{"compound": "adlayer of MeCp on Al-terminated D023-ZrAl3(110)", "system": "supercell area of 2.45 nm²", "method": "optB88-vdW//rev-vdW-DF2", "remark": "not checked against measurements", "adlayer formation energy per adsorbate at 0.4/nm², with gaseous CH4 and H2 as reference states [eV]": 5.22, "adlayer formation energy per adsorbate at 0.8/nm², with gaseous CH4 and H2 as reference states [eV]": 5.25, "adlayer formation energy per adsorbate at 1.2/nm², with gaseous CH4 and H2 as reference states [eV]": 5.23, "adlayer formation energy per adsorbate at 1.6/nm², with gaseous CH4 and H2 as reference states [eV]": 5.23, "adlayer formation energy per adsorbate at 2.0/nm², with gaseous CH4 and H2 as reference states [eV]": 5.24, "adlayer formation energy per adsorbate at 2.4/nm², with gaseous CH4 and H2 as reference states [eV]": 5.29}
{"compound": "adlayer of iPr-amd on Al-terminated NiAl(100)", "system": "1.49 nm² cell, iPr-amd: N,N'-diisopropylacetamidinate", "method": "rev-vdW-DF2", "remark": "not checked against measurements", "coverage-dependent average formation energy per adsorbate, θ = 0.7 nm⁻², relative to CH4, NH3 and H2 in the gas phase [eV]": 3.96, "coverage-dependent average formation energy per adsorbate, θ = 1.3 nm⁻², relative to CH4, NH3 and H2 in the gas phase [eV]": 3.98, "coverage-dependent average formation energy per adsorbate, θ = 2.0 nm⁻², relative to CH4, NH3 and H2 in the gas phase [eV]": 4.31}
{"compound": "adlayer of atomic Al on Al/Cu-terminated η2-CuAl(001) (axes b < c < a)", "system": "supercell area of 1.23 nm²", "method": "RPBE//rev-vdW-DF2", "remark": "not checked against measurements", "mean formation energy per adsorbate at 0.8 per nm², against Al(s) [eV]": 0.23, "mean formation energy per adsorbate at 2.4 per nm², against Al(s) [eV]": 0.03, "mean formation energy per adsorbate at 4.1 per nm², against Al(s) [eV]": 0.02, "mean formation energy per adsorbate at 6.5 per nm², against Al(s) [eV]": 0.02, "mean formation energy per adsorbate at 8.1 per nm², against Al(s) [eV]": 0.02, "mean formation energy per adsorbate at 10.6 per nm², against Al(s) [eV]": 0.02}
{"compound": "O adlayer on θ-CuAl2(101) (Al/Cu termination)", "system": "supercell area of 1.41 nm²", "method": "RPBE//rev-vdW-DF2", "remark": "not checked against measurements; the surface itself rearranges; may be far too high, as forms that rebuild the surface were set aside; the thin slab's top layer has slid", "ΔEf per adsorbate at 13.5 nm^-2 vs. O2(g), mean [eV]": -3.75}
{"compound": "BH/Rh(100)", "system": "supercell area of 1.16 nm²", "method": "RPBE//rev-vdW-DF2", "adlayer formation energy per adsorbate at 16.3/nm², with gaseous BH3 and H2 as reference states [eV]": -1.61, "adlayer formation energy per adsorbate at 21.5/nm², with gaseous BH3 and H2 as reference states [eV]": -1.32, "adlayer formation energy per adsorbate at 23.2/nm², with gaseous BH3 and H2 as reference states [eV]": -1.20}